Calculated properties

At the r2SCAN+rVV10 level, Ir(111) + 0.25 ML O (fcc hollow, 2×2) + 15.7 F/nm² (1.02 nm² cell) (remark: a rebuilt layer, which a real surface needn't reach) shows a mean Bader charge before the modification (surface Ir bonded to 1 F of the added atoms) of 0.16 e, a mean Bader charge after the modification (surface Ir bonded to 1 F of the added atoms) of 0.43 e, a mean length of the intact back bonds to Ir, O before the modification (surface Ir bonded to 1 F of the added atoms) of 2.687 Å and a mean length of the intact back bonds to Ir, O after the modification (surface Ir bonded to 1 F of the added atoms) of 2.663 Å.